## AlN(10-10), with one F on each top Al and one H on each top N, surface Al atom (bonded to F and 3 N, and to N of the adsorbate; 1.2 Å below the adsorbate-free surface's top heavy atom) beside intact adsorbed Hf(NMe2)4, surface coverage 1.08 nm⁻²
HSE06 ΔSCF on r2SCAN+rVV10 geometries results
remark: its lab check passed, but had no case like this
binding energy offset of the aluminum 2p3/2 photoemission peak from the substrate's own peak: 0.80 eV

## Al₂O₃ (amorphous, bare surface), surface Al atom (bonded to 4 O; 2.4 Å below the adsorbate-free surface's top heavy atom) beside intact adsorbed ZnEt2, surface coverage 0.90 nm⁻²
PBEsol ΔSCF on r2SCAN+rVV10 geometries results
remark: its lab check passed, but had no case like this; one small patch, and a learned potential made the glass; at best metastable, as a reacted form is lower; a bond of the surface opens
binding energy offset of the aluminum 2p3/2 photoemission peak from the substrate's own peak: 0.13 eV